Computed values

Within rVV10, C6H5BrN2 (P-1) is found to have a calculated E_gap of 1.79 eV.